First-principles data

At the PBEsol level, a random distribution of lanthanum vacancies in cubic LaAl2 in No. 227 (defect-to-lattice-site ratio 5.9:100, corresponding to 18% of the lanthanum positions) shows an RMS atomic displacement from lattice sites of 0.10 Å and a largest principal strain against the perfect crystal at equal volume, in any cell, uncertain by up to 2 points of 0.5 %.
At the PBEsol level, randomly placed Ir atoms on Al sites in Al in Fm-3m (2.9 per 100 lattice sites) shows an RMS atomic displacement from lattice sites of 0.06 Å and a largest principal strain against the perfect crystal at equal volume, in any cell, uncertain by up to 2 points of 0.7 %.